DFT-PBEsol predicts that In3Sc2Sr(101) in P4/mmm (13.8 Å film) has a surface energy of 1.0 J/m².